AgTlTe (space group #63) | PBEsol (remark: doubtful) | ε$_s$: 51.1